DFT results

Formula	Symmetry	Functional	Remark	Result
Sm6MoTe2	P-62m	DFT (r2SCAN)	4f moments left out	largest atomic moment 0.22 μB; magnetisation 0.08 T; size of the spin polarisation at Fermi level 41 %; lead of parallel spins over the best other order -8 meV per magnetic atom
ReFeNiO6	P42nm	r²SCAN+U	-	largest atomic moment 3.96 μB; magnetisation 0.37 T; lead of parallel spins over the best other order -38 meV per magnetic atom
Rb4NaCr3F12	I41md	r²SCAN+U	-	largest atomic moment 3.09 μB; magnetisation 0.00 T; lead of parallel spins over the best other order -2 meV per magnetic atom
MoFe4Li5O10	C2/m	r²SCAN+U	-	largest atomic moment 3.98 μB; magnetisation 1.08 T; lead of parallel spins over the best other order -68 meV per magnetic atom